Simulation summary

At the optB88-vdW//rev-vdW-DF2 level, the reaction Mo((CH3)3CN)2(N(CH3)2)(NH3)* → Mo((CH3)3CN)2(NH3)* + N(CH3)2* on Mo/N-terminated β-Mo2N(001) (remark: the same calculation in rev-vdW-DF2 missed its lab check; the program warned about an electronic state; the barrier may be too low, as DFT didn't follow the whole path) shows an activation barrier from the adsorbed reactant of 0.94 eV. At the r2SCAN+rVV10 level, CF2 adsorbed on bare Ti-terminated TiN(111) (adsorbed without dissociation, 1.08/nm²) (remark: the slab's magnetism is unchecked; the slab's magnetism is probably much exaggerated; at best metastable, as a reacted form is lower in r2SCAN+rVV10) shows a shortest bond from adsorbate C to surface Ti of 2.07 Å, a shortest bond from adsorbate F to surface Ti of 2.16 Å and a largest change in C-F bond length on adsorption of 0.142 Å. At the RPBE//rev-vdW-DF2 level, the reaction Ru(tmm)(CO)3(g) + 2 N2H4(g) → Ru(s) + 4 HCN(g) + 3 CO(g) + 5 H2(g) (tmm: trimethylenemethane) (remark: this method missed its lab check, putting depositions too far uphill) shows an electronic reaction energy of 6.13 eV, a reaction free energy with each gas at 1 bar (200 °C) of -1.39 eV, a reaction free energy with each gas at 1 bar (300 °C) of -2.65 eV and a reaction free energy with each gas at 1 bar (400 °C) of -3.91 eV. At the harmonic transition-state theory on rev-vdW-DF2 level, the surface reaction SiH4_ads → SiH3_ads + H_ads on NiSi(010) terminated by both Ni and Si atoms (axis convention b < a < c) (remark: this method missed its lab check on barriers; a pose with a barely broken bond is lower) shows a log10 of the backward rate constant in s⁻¹ (300 °C, per site at unit coverages) of 7.4.